Calculated properties

Formula  System  Theory  Remark  E(separated products) − E(initial state) [eV]  Reaction energy with the products still adsorbed [eV]  Energy required to desorb the gaseous product [eV]
a-SiO2 (4.1 OH/nm²)  reaction O-H* + O-Al(OiPr)2* → (O)2Al(OiPr)* + iPrOH (later ligand exchange; following O-H* + Al(OiPr)3 → O-Al(OiPr)2* + iPrOH; the grafted Al is bonded to one O and one OH of the surface), 1.45 nm² supercell  HSE06-D3(BJ)//r²SCAN+rVV10 with a CCSD(T) cluster correction  not checked against measurements; one patch of a glass that a learned potential made  1.68  -0.21  1.89